Computed values

In₂Ga₅P₂As₅ in Imm2, orthorhombic, neutral vacant As site (site 3 of 5), 28-atom cell
functional: DFT-r2SCAN
average displacement of first-nearest-neighbor atoms away from the defect site: -0.210 Å
displacement d_max of the most displaced host atom: 0.455 Å

C15 NbCr₂, substitutional In impurity at the Nb site, 1 in 8
functional: DFT-r2SCAN
a: 6.915 Å
average distance from the dopant site to its 16 nearest neighbors: 2.893 Å
volume change per atom: 0.082 %